Simulation summary

| crystal | space group | system | functional | result | experiment |
|---|---|---|---|---|---|
| layered perovskite Rb₂MgF₄ | - | +2% uniaxial strain along [100] | HSE | lattice constant c 13.83 Å; density 3.851 g/cm³; mean distance to the nearest neighbour 2.263 Å; shortest distance from Mg to its first shell of neighbours 1.990 Å; longest distance from Mg to its first shell of neighbours 2.082 Å; mean transverse strain -0.513 % | unstrained Rb2MgF4 (K2NiF4 type, I4/mmm): a = 4.055, c = 13.79 Å |
| ordered ZrSe₀.₅S₀.₅ | Imma | - | AM05 | density of states within about 0.2 eV of the Fermi level 0.692 states/eV per atom | - |